Compound; Space group; Theory; Calculated maximum gap around the Fermi energy [eV]; Calculated energy gap between occupied and unoccupied states [eV]
monoclinic Pb6SnSe4Te3; Cm, No. 8; DFT-r2SCAN; 0.595; 0.595